Simulation summary

TlBiO4 (Cmmm) by DFT-r2SCAN (remark: doubtful: the cells may differ in a second way, such as a distortion that only some of them made, so their differences needn't come from the stated change) → crystal density 9.242 g/cc, average nearest-neighbor distance ⟨dNN⟩ 2.122 Å, lattice parameter a 6.961 Å, b lattice parameter 7.266 Å, c lattice constant 3.392 Å, average distance from Tl to its 6 nearest neighbors 2.237 Å
In4As3Sb (Amm2) by DFT-r2SCAN → enthalpy of formation -0.33 eV per atom
Zr3Cu2AuAl3 (P-62m) by vdW-DF-cx → cell volume per atom 17.1 Å³ per atom
Cu5Ge (R32) by AM05 → electronic density of states near the Fermi level (within about 0.2 eV) 0.281 states/eV per atom
Ba2Zn3 (C2/m) by optPBE-vdW → electronic density of states near the Fermi level (within about 0.4 eV) 0.772 states/eV per atom
MgAu2AgAl2 (P-3m1) by DFT-PBEsol → theoretical E_gap 0.00 eV
As3O4I (P4/mmm) by DFT (LDA) → theoretical E_gap 0.00 eV
Ca2C4N4Se3S (P1) by DFT-PBEsol (remark: doubtful: the cell and its end members may not have kept one structure) → formation energy referenced to the C2/c phases of CaC2N2S2 and CaC2N2Se2 1.680 meV/atom
Pb2Zn2S3Te (Pm), constrained to the Pb2Cd2S3Te lattice by DFT (LDA) → theoretical direct band gap 1.194 eV
LaYCu4 (F-43m) by DFT-PBEsol → lowest zone-centre optic mode frequency (negative when imaginary) 90.93 cm⁻¹
Lu2ScF9 (R-3) by DFT-r2SCAN → crystal density 5.938 g/cc, average nearest-neighbor distance ⟨dNN⟩ 2.141 Å, lattice parameter a 6.605 Å, c lattice constant 12.57 Å, average distance from Lu to its 8 nearest neighbors 2.235 Å, average distance from Sc to its 8 nearest neighbors 2.166 Å
hexagonal HfB2, ε = +3% along [11-20], all other strain components zero by DFT-HSE06 → lowest zone-centre optic mode frequency (negative when imaginary) 427.9 cm⁻¹
Sc2ZnAl3 (R-3m), +1.5% biaxial strain in the (0001) plane by DFT-r2SCAN (remark: without LO-TO splitting) → highest-frequency Γ mode without LO–TO splitting 425 cm⁻¹
Tl3TeBr (C2/m), +3% biaxial strain in (100), no Poisson relaxation by DFT-PBEsol → lowest zone-centre optic mode frequency (negative when imaginary) 16.39 cm⁻¹
Ti2MoWGe4Si4 (C222) by PET-OMat-S (machine-learned potential) → lowest zone-centre optic mode frequency (negative when imaginary) 108.5 cm⁻¹
Sc4Ga3N7 (R-3m), constrained to the Sc4In3N7 lattice by DFT-r2SCAN → theoretical direct band gap 1.228 eV
InAl2P2N (P3m1) by PET-OMAD-S (machine-learned potential) → GH 42.06 GPa, Hill-averaged Young's modulus 109.7 GPa, C11 159.6 GPa, C12 61.43 GPa, C13 54.26 GPa, C33 179.8 GPa
ScNbRuFe (F-43m) by DFT-r2SCAN (remark: without LO-TO splitting) → highest-frequency Γ mode without LO–TO splitting 283 cm⁻¹
Pb2SiGe3 (Cm), at 6 GPa by DFT-PBEsol → lowest zone-centre optic mode frequency (negative when imaginary) 25.72 cm⁻¹
BeAlGaTe3Se (P1) by B3LYP+SOC → incompressibility 36 GPa
TiV2C2 (R-3m) by DFT-PBEsol → enthalpy of formation -0.70 eV per atom
Rh4As4Se3S (R3) by DFT-HSE06 → enthalpy of formation -0.81 eV per atom
Ti3C (R-3c) by MACE-MPA-0 (machine-learned potential) → cell volume per atom 14.1 Å³ per atom
LaPtSbO6 (P312), (0001) biaxial strain, ε = +0.8% by DFT-HSE06 → theoretical direct band gap 4.196 eV